Crystal; Case; Method; Remark; CBM depth below vacuum [eV]
manganese(II) iodide; nanosheet, +2% uniaxial strain along the shortest lattice vector; MS2; -; 3.7
Ga4TeSeS2; nanosheet; DFT-LDA; doubtful; 4.0
SnPtTe4; sheet; SCAN; -; 4.8
GeSSe; nanosheet, uniaxially strained in-plane by -1.2%, normal to a shortest lattice vector; HSE06 hybrid DFT; doubtful; 5.5
Al2SeS; nanosheet, with the lattice vectors of Ga2SeS; GGA-PBEsol; doubtful; 4.1
ScSbSeTe2; nanosheet; HSE06 hybrid DFT; doubtful; 4.5
InS; sheet, -1% biaxial strain in its plane; HSE06@PBE; -; 3.4
bismuth telluride; nanosheet, +3% uniaxial strain along the shortest lattice vector; GGA-PBEsol; -; 4.7
Hf2TiS3Se3; nanosheet; HSE06 hybrid DFT; -; 5.0
HfSeTe; nanosheet; HSE03; -; 4.7
HfNBr; sheet; HSE06@PBE; -; 3.8
In4TeSeS2; nanosheet, uniaxially strained in-plane by -1%, normal to a shortest lattice vector; GGA-PBEsol; doubtful; 4.4
LiSbBr4; nanosheet; AM05; -; 4.5
Sc2SeTe2; nanosheet; PBEsol+SOC; doubtful; 4.8
WMoSe4; sheet, +1.6% biaxial strain in its plane; GGA-PBE; -; 4.0
Sn3SSe5; nanosheet; GGA-PBEsol; doubtful; 5.2